Simulation summary

[DFT-PBE] VMoSe3Te in P3m1, on the lattice of WMoSe3Te: calculated bandgap = 0.00 eV
[HSE06@PBE] Hg2SeTe in P2: calculated bandgap = 0.77 eV